Simulation summary

Q: What does DFT (PBEsol) give for In3Ga4SbAs6 [Cm]?
A: The volume is 25.8 Å³ per atom.

Task: estimate the MS-PBEl result for TiAuAl [P63/mmc] (-1.5% equibiaxial strain in (10-10)).
Answer: volume 15.9 Å³ per atom